HSE06 on r2SCAN+rVV10 geometries gives a freestanding (100)-oriented monoclinic ZrO2 (P21/c) thin film with a thickness of 6 cation layers (with 2 HCl taken up on each face per 28 Å² cell) (remark: not checked against measurements; sensitive to the arrangement of H) a magnitude of the difference between its faces' vacuum levels of 0.00 eV and a change in ionisation energy from the bare film (from the bulk band edge, mean of both faces) of 0.89 eV.